## Ta3Mn intermetallic (#123)
PBEsol+DMFT results
largest persistent d-electron local moment in the paramagnet: 0.424 μ_B
maximum instantaneous local moment of a d shell: 2.025 μ_B
ratio of the quasiparticle effective mass to the band mass: 1.215

## V4SiSe8 (F-43m)
PBEsol+DMFT results
largest persistent d-electron local moment in the paramagnet: 0.870 μ_B
maximum instantaneous local moment of a d shell: 2.006 μ_B
ratio of the quasiparticle effective mass to the band mass: 2.152

## TiAuAl intermetallic (#216), in the unit cell of HfAuAl
PBEsol+DMFT results
largest persistent d-electron local moment in the paramagnet: 0.028 μ_B
maximum instantaneous local moment of a d shell: 1.650 μ_B

## B2 CoFe
PBEsol+DMFT results
largest persistent d-electron local moment in the paramagnet: 2.412 μ_B
maximum instantaneous local moment of a d shell: 2.679 μ_B

## MgTi2Pt3 intermetallic (#123)
PBEsol+DMFT results
largest persistent d-electron local moment in the paramagnet: 0.280 μ_B
maximum instantaneous local moment of a d shell: 1.616 μ_B
ratio of the quasiparticle effective mass to the band mass: 1.266

## cobalt palladium platinum nitride CoPdPt2N (#123), in the unit cell of CoPdNi2N
PBEsol+DMFT results
largest persistent d-electron local moment in the paramagnet: 1.004 μ_B
maximum instantaneous local moment of a d shell: 1.586 μ_B
ratio of the quasiparticle effective mass to the band mass: 2.263

## Mn3Pt intermetallic (#166)
PBEsol+DMFT results
largest persistent d-electron local moment in the paramagnet: 1.424 μ_B
maximum instantaneous local moment of a d shell: 2.468 μ_B
ratio of the quasiparticle effective mass to the band mass: 3.074

## NbCoNiAl intermetallic (#216), at 3 GPa
PBEsol+DMFT results
largest persistent d-electron local moment in the paramagnet: 0.451 μ_B
maximum instantaneous local moment of a d shell: 1.719 μ_B
ratio of the quasiparticle effective mass to the band mass: 1.537

## CuAu-type NbIr
PBEsol+DMFT results
largest persistent d-electron local moment in the paramagnet: 0.093 μ_B
maximum instantaneous local moment of a d shell: 1.714 μ_B
ratio of the quasiparticle effective mass to the band mass: 1.074

## RhPdAg4 intermetallic (#47)
PBEsol+DMFT results
largest persistent d-electron local moment in the paramagnet: 0.313 μ_B
maximum instantaneous local moment of a d shell: 1.202 μ_B
ratio of the quasiparticle effective mass to the band mass: 1.382

## zirconium vanadium tungsten nitride ZrVW2N2 (#38)
PBEsol+DMFT results
largest persistent d-electron local moment in the paramagnet: 0.195 μ_B
maximum instantaneous local moment of a d shell: 1.799 μ_B
ratio of the quasiparticle effective mass to the band mass: 1.113

## Co3NiRu4 (Im-3m)
PBEsol+DMFT results
largest persistent d-electron local moment in the paramagnet: 1.250 μ_B
maximum instantaneous local moment of a d shell: 1.783 μ_B
ratio of the quasiparticle effective mass to the band mass: 2.924

## Ti2TaAl intermetallic (#225)
PBEsol+DMFT results
largest persistent d-electron local moment in the paramagnet: 0.130 μ_B
maximum instantaneous local moment of a d shell: 1.626 μ_B
ratio of the quasiparticle effective mass to the band mass: 1.113

## 1T-VSe2 (P-3m1), +1% uniaxial strain along [0001]
PBEsol+DMFT results
largest persistent d-electron local moment in the paramagnet: 0.623 μ_B
maximum instantaneous local moment of a d shell: 1.929 μ_B
ratio of the quasiparticle effective mass to the band mass: 1.612

## RuPtCuAl intermetallic (#47)
PBEsol+DMFT results
largest persistent d-electron local moment in the paramagnet: 0.253 μ_B
maximum instantaneous local moment of a d shell: 1.469 μ_B
ratio of the quasiparticle effective mass to the band mass: 1.229

## MnPt2Ni9 intermetallic (#164)
PBEsol+DMFT results
largest persistent d-electron local moment in the paramagnet: 3.809 μ_B
maximum instantaneous local moment of a d shell: 3.918 μ_B

## strontium ruthenium cadmium hydride SrRuCdH6 (#160)
PBEsol+DMFT results
largest persistent d-electron local moment in the paramagnet: 0.039 μ_B
maximum instantaneous local moment of a d shell: 1.231 μ_B

## HfV3C2N2 (P3m1), on the lattice of HfTa3C2N2
PBEsol+DMFT results
largest persistent d-electron local moment in the paramagnet: 0.692 μ_B
maximum instantaneous local moment of a d shell: 1.906 μ_B
ratio of the quasiparticle effective mass to the band mass: 1.728

## Sr3Cr2O6 (I4/mmm)
PBEsol+DMFT results
largest persistent d-electron local moment in the paramagnet: 2.873 μ_B
maximum instantaneous local moment of a d shell: 3.026 μ_B

## ordered Hf0.125Ti0.125Zr0.75 (#65)
PBEsol+DMFT results
largest persistent d-electron local moment in the paramagnet: 0.475 μ_B
maximum instantaneous local moment of a d shell: 1.706 μ_B
ratio of the quasiparticle effective mass to the band mass: 1.085

## yttrium rhodium boride YRh2B2 (#70)
PBEsol+DMFT results
largest persistent d-electron local moment in the paramagnet: 0.028 μ_B
maximum instantaneous local moment of a d shell: 1.250 μ_B
ratio of the quasiparticle effective mass to the band mass: 1.032

## Li2Ni3Si (R-3m)
PBEsol+DMFT results
largest persistent d-electron local moment in the paramagnet: 0.076 μ_B
maximum instantaneous local moment of a d shell: 0.964 μ_B
ratio of the quasiparticle effective mass to the band mass: 1.382

## nickel copper telluride NiCuTe (#216), at 5 GPa
PBEsol+DMFT results
largest persistent d-electron local moment in the paramagnet: 0.060 μ_B
maximum instantaneous local moment of a d shell: 0.916 μ_B
ratio of the quasiparticle effective mass to the band mass: 1.169

## indium manganese zinc fluoride In2MnZnF6 (#225)
PBEsol+DMFT results
largest persistent d-electron local moment in the paramagnet: 4.908 μ_B
maximum instantaneous local moment of a d shell: 4.917 μ_B

## SnTiGe2Te2 (#99)
PBEsol+DMFT results
largest persistent d-electron local moment in the paramagnet: 0.111 μ_B
maximum instantaneous local moment of a d shell: 1.629 μ_B
ratio of the quasiparticle effective mass to the band mass: 1.073

## TaFeCoPb intermetallic (#216)
PBEsol+DMFT results
largest persistent d-electron local moment in the paramagnet: 1.346 μ_B
maximum instantaneous local moment of a d shell: 2.005 μ_B

## HfFeIrZn intermetallic (#216)
PBEsol+DMFT results
largest persistent d-electron local moment in the paramagnet: 1.155 μ_B
maximum instantaneous local moment of a d shell: 1.992 μ_B
ratio of the quasiparticle effective mass to the band mass: 1.973

## Ni2GaZn intermetallic (#194)
PBEsol+DMFT results
largest persistent d-electron local moment in the paramagnet: 0.057 μ_B
maximum instantaneous local moment of a d shell: 0.952 μ_B
ratio of the quasiparticle effective mass to the band mass: 1.270

## cubic perovskite SrRuO3
PBEsol+DMFT results
largest persistent d-electron local moment in the paramagnet: 1.067 μ_B
maximum instantaneous local moment of a d shell: 1.785 μ_B
ratio of the quasiparticle effective mass to the band mass: 2.264

## ordered Zr0.5Ti0.5GeTe (#99)
PBEsol+DMFT results
largest persistent d-electron local moment in the paramagnet: 0.113 μ_B
maximum instantaneous local moment of a d shell: 1.618 μ_B
ratio of the quasiparticle effective mass to the band mass: 1.084

## TiGaSi (Cmcm), -1.2% biaxial strain in the (001) plane
PBEsol+DMFT results
largest persistent d-electron local moment in the paramagnet: 0.113 μ_B
maximum instantaneous local moment of a d shell: 1.636 μ_B
ratio of the quasiparticle effective mass to the band mass: 1.126

## NbFeIrNi intermetallic (#10)
PBEsol+DMFT results
largest persistent d-electron local moment in the paramagnet: 1.194 μ_B
maximum instantaneous local moment of a d shell: 2.079 μ_B
ratio of the quasiparticle effective mass to the band mass: 2.297